DFT results

## CaCu2 [Imma]
DFT (PBEsol) results
ρ: 5.220 g/cm³
nearest-neighbor distance averaged over all atoms: 2.631 Å
cell parameter a: 4.267 Å
cell length b: 6.894 Å
c: 7.230 Å
average nearest-neighbor distance at the 10-coordinate Cu site: 2.827 Å

## As2Ni2Zr [I4/mmm]
MS-PBEl results
remark: doubtful: it includes the strain energy of another functional's geometry
formation enthalpy: -0.59 eV/atom

## CsScTe2 [P6_3/mmc]
BEEF-vdW results
volume per atom: 37.4 Å3/atom

## LiSeS7 [Cm]
BEEF-vdW results
formation enthalpy: -0.15 eV/atom

## Ge5SiSn4 [R3m], P = 1 GPa
hybrid DFT (HSE06) results
volume per atom: 26.8 Å3/atom

## LiSnZn [F-43m]
hybrid DFT (HSE06) results
formation enthalpy: 0.02 eV/atom

## LuO3Y [R32]
PET-OMat-S (machine-learned potential) results
modulus of rigidity (Hill average): 68.18 GPa
E_Hill: 176.9 GPa
stiffness matrix element C11: 264.8 GPa
stiffness matrix element C12: 129.7 GPa
stiffness matrix element C13: 92.83 GPa
stiffness matrix element C33: 185.2 GPa

## Ag2ZnHfTe4 [I-4]
DFT (PBEsol) results
remark: without LO-TO splitting
highest optical phonon frequency at Γ: 186 cm-1

## Al2PAs [Pmc21], at 6 GPa
DFT (r2SCAN) results
longest Al–X distance (X = first-shell neighbor): 2.407 Å
volume change: -6.119 %

## LaMgNO [Pmc2_1]
DFT (r2SCAN) results
volume per atom: 16.3 Å3/atom

## InGaSSe [P63mc]
MACE-MPA-0+D3(BJ) (machine-learned potential) results
stiffness matrix element C44: 10.39 GPa
VRH Poisson's ratio: 0.259

## Ag2K2S4Th [C2/m], uniaxial strain ε = -0.8% along [100]
SevenNet-0 (machine-learned potential) results
volume per atom: 25.7 Å3/atom